Computed values

We ran r²SCAN+U on ZnCo(SeO3)2 (P21) and found that its formation enthalpy is -1.16 eV/atom.

We ran r²SCAN on B2 KCl and found that its formation enthalpy is -2.19 eV/atom. As measured, KCl (Fm-3m) has a formation enthalpy of -2.262 eV/atom (298 K).

When BiCdS2Cl (Pnma) is calculated with r²SCAN+D3, the formation enthalpy is -0.84 eV/atom.

We ran r²SCAN on Lu5Mg24 (I-43m) and found that its formation enthalpy is -0.03 eV/atom.

We ran GGA-PBEsol on Li2B2S5 (Cmcm) and found that its formation enthalpy is -0.71 eV/atom.

When CsRbTe2 (P-62m) is calculated with r²SCAN, the formation enthalpy is -1.03 eV/atom.

We ran r²SCAN0 on Li2SiO3 (Cmc21) and found that its formation enthalpy is -2.79 eV/atom. Experiment gives it a formation enthalpy of -1648.1 kJ/mol (298 K).

We ran r²SCAN+D4 on Si5H8Cl4 (I-4) and found that its formation enthalpy is -0.42 eV/atom.

When KV3O6 (P-1) is calculated with r²SCAN+U, the formation enthalpy is -2.43 eV/atom.

We ran r²SCAN+U+rVV10 on Bi2CoO2F4 (I4/mmm) and found that its formation enthalpy is -2.10 eV/atom.

We ran r²SCAN on MnSc2CrO6 (P21/c) and found that its formation enthalpy is -3.03 eV/atom.

When OsIrBe2 (Fm-3m) is calculated with GGA-PBE, the formation enthalpy is -0.26 eV/atom.

We ran r²SCAN on LiLaO2 (I41/amd) and found that its formation enthalpy is -2.90 eV/atom.

We ran r²SCAN on chalcopyrite AgFeSe2 and found that its formation enthalpy is -0.32 eV/atom.

When CaNd2S2F4 (I4/mmm) is calculated with GGA-PBE, the formation enthalpy is -3.30 eV/atom.

When ThFe12 (P6/mmm) is calculated with r²SCAN, the formation enthalpy is 0.10 eV/atom.

When TiO2 (P-3m1) is calculated with r²SCAN+rVV10, the formation enthalpy is -3.20 eV/atom. When TiO2 (tetragonal (γ)) is measured, the formation enthalpy is -944 kJ/mol (298 K).

We ran r²SCAN+rVV10 on ReF4 (Fdd2) and found that its formation enthalpy is -2.22 eV/atom.

When CaMnGe (Amm2) is calculated with r²SCAN, the formation enthalpy is -0.56 eV/atom.

When IrTeI (C2/m) is calculated with r²SCAN+rVV10, the formation enthalpy is -0.22 eV/atom.

We ran r²SCAN+rVV10 on NbNi5I2 (I4/mmm) and found that its formation enthalpy is -0.09 eV/atom.

When MgTiO2 (Cm) is calculated with r²SCANh, the formation enthalpy is -2.76 eV/atom.

We ran r²SCAN on CsNaSn2 (C2/c) and found that its formation enthalpy is -0.35 eV/atom.

When Ti2ReTc (Fm-3m) is calculated with r²SCAN, the formation enthalpy is -0.48 eV/atom.